We ran r2SCAN+D3(BJ) on SiI4 (space group P-43m) and found that its mass per unit volume is 3.923 g/cm³, its average nearest-neighbor distance is 2.438 Å, its a-axis lattice constant is 6.098 Å and its average distance from the Si site to its 4 nearest neighbors is 2.438 Å. In experiments on SiI4 (Pa-3), the density is 4.1 g/cm³.

When RhCu3 (space group Cmmm) is calculated with r2SCAN, the density of states within about 0.2 eV of the Fermi energy is 0.685 states/eV per atom and the mean Fermi speed is 4.090 10⁵ m/s.

When a 2D form of ReWS₄ is calculated with PBEsol, the formation energy is -0.66 eV per atom.

We ran PBE+D3(BJ) on ordered Mg₀.₂Zn₀.₈O (space group R3̄m, No. 166) (applied [0001]–[112̄0] shear of +1.12%) and found that its effective mass of electrons is 0.20 m₀.

We ran r2SCAN on MnP-type NiSi (space group Pnma, No. 62) (+1.2% uniaxial strain parallel to [001]) and found that its min. optical phonon freq. at Γ (imag. as negative) is 158.5 cm⁻¹.

When ZrO₂ (space group P4₂/nmc, No. 137) is calculated with PBE, the Hill shear modulus is 53.48 GPa, the VRH Young's modulus is 144.9 GPa, the elastic tensor component C11 is 342.4 GPa, the elastic tensor component C12 is 212.9 GPa and the elastic tensor component C13 is 51.22 GPa. When ZrO2 (P42/nmc) is measured, the Young's modulus is 205 GPa (298 K, partially stabilised with 3 mol% Y2O3). When ZrO2 (monoclinic, P21/c) is measured, the shear modulus is 97 GPa (polycrystal, extrapolated to zero porosity).

We ran GLLB-SC on CuI (space group P3m1, No. 156) and found that its computed direct band gap is 3.124 eV. As measured, CuI (F-43m) has a band gap of 3.1 eV (approximate value).

We ran RPBE on PdCo₂Fe₃ (space group P4/mmm, No. 123) and found that its density of states within about 0.2 eV of the Fermi energy is 0.642 states/eV per atom, its spin polarization around the Fermi energy is -56.21 % and its maximum local spin moment is 2.939 Bohr magnetons.

We ran BLYP on ordered CuIn₀.₅Ga₀.₅O₂ (space group Pnnm, No. 58) (biaxially strained by +1% in the (100) plane) and found that its mean atomic volume is 13.7 Å^3/atom.

When VSbO₃ (space group Cc, No. 9) is calculated with PBE+U, the formation energy is -2.06 eV per atom.

We ran PBE on orthorhombic perovskite TiBaO₃ (biaxially strained by +0.5% in the (001) plane) and found that its longest O bond length in the first coordination shell is 2.015 Å and its strain along the (001) plane normal is -0.239 %.

We ran LDA on Al₆CuNi (space group P6̄m2, No. 187) and found that its mass per unit volume is 4.061 g/cm³, its average nearest-neighbor distance is 2.445 Å, its a-axis lattice constant is 4.205 Å, its c-axis lattice parameter is 7.586 Å and its average distance from the Ni site to its 11 nearest neighbors is 2.611 Å.

We ran PET-MAD-S 1.6 (machine-learned potential) on Au2In (space group Amm2) (+3% biaxial strain in the (001) plane) and found that its mean atomic volume is 19.8 Å^3/atom.

When GaAlP2 (space group P3m1) is calculated with SevenNet-l3i5+D3(BJ) (machine-learned potential) (remark: without LO-TO splitting), the top zone-centre optical mode is 422 cm⁻¹.

When ordered SnS₁.₅Se₀.₅ (space group Imm2, No. 44) (-2.4% uniaxial strain parallel to [100]) is calculated with vdW-DF (remark: doubtful), the hole effective mass mh* harmonically averaged over directions is 0.502 m₀.

When BaCsI₃ (space group Pm3̄m, No. 221) (constrained to the CsPbI₃ lattice) is calculated with SevenNet-0+D3(BJ) (machine-learned potential), the elastic tensor component C11 is 59.21 GPa, the elastic tensor component C12 is 8.69 GPa and the elastic tensor component C44 is -1.56 GPa.